Computed values

Task: estimate the LDA result for a 2D form of ZrSnTeS3 (remark: doubtful: the cell and its end members may not have kept one structure).
Answer: alloy formation energy referenced to the corresponding ZrSnTe4 and ZrSnS4 sheets -13.60 meV per atom

Task: estimate the LDA result for a sheet of ZrSnTe3S (remark: doubtful: the cell and its end members may not have kept one structure).
Answer: alloy formation energy referenced to the corresponding ZrSnTe4 and ZrSnS4 sheets -38.81 meV per atom